First-principles data

| formula | space group | method | result |
|---|---|---|---|
| orthorhombic Pd3Sc2Si5 | Ibam | r2SCAN meta-GGA | d_NN(Pd–Si) 2.30 Å; d_NN(Sc–Si) 2.94 Å |
| orthorhombic Nb3Pt2Ru | Pmma | r2SCAN meta-GGA | d_NN(Nb–Ru) 2.68 Å; d_NN(Nb–Pt) 2.81 Å |